PBEsol predicts that monoclinic Be4S3O (Cm) has a CBM effective mass of 0.71 m₀.

PBEsol gives monoclinic InGa4SbP4 (Cm) an incompressibility of 72 GPa.